monoclinic InAl₃AsBi₃ (space group Cm) ((001)-plane biaxial strain: -1.2%) was studied in MACE-MPA-0 (machine-learned potential), where its volume equals 31.4 Å³ per atom. CuS (space group P42/mmc) was studied in revPBE, where its electronic DOS in a window of about ±0.2 eV centered on the Fermi energy equals 0.385 states/eV per atom and its mean magnitude of the group velocity on the Fermi surface equals 6.309 10⁵ m/s. Cu2ZnO4 (space group I41/a) (+1% biaxial strain in the (110) plane) was studied in PBEsol, where its length of lattice vector c equals 8.140 Å, its mass density equals 5.949 g/cm3, its average nearest-neighbour interatomic distance equals 1.869 Å, its min. Cu–1NN distance equals 1.846 Å, its maximum first-shell Cu–neighbour separation r_max equals 1.863 Å and its lattice strain Δd/d_0 of the (110) planes equals -1.504 %. orthorhombic ordered SrHf₀.₅Ti₀.₅O₃ (space group Amm2) was studied in LDA, where its unit-cell parameter a equals 7.858 Å, its length of lattice vector b equals 5.644 Å, its length of lattice vector c equals 5.681 Å, its mass density equals 6.559 g/cm3 and its average nearest-neighbour interatomic distance equals 2.058 Å.